First-principles data

BiCdClS2(001) [No. 62], slab thickness = 18.8 Å by SevenNet-0 (machine-learned potential) -> specific surface energy 0.26 J m⁻²
Bi2GeTe4, neutral Te-site vacancy (V_Te) (next to 3 Bi) in a sheet, simulation box of 28 atoms by DFT (PBEsol) -> calculated maximum bandgap in the neighbourhood of the Fermi energy 0.347 eV, calculated electronic gap between occupied and empty levels 0.347 eV